Simulation summary

formula  case  theory  energy relative to the P4mm structure [meV/atom]
cubic lead titanium oxide  input space group Pmmm, No. 47  SCAN  28.62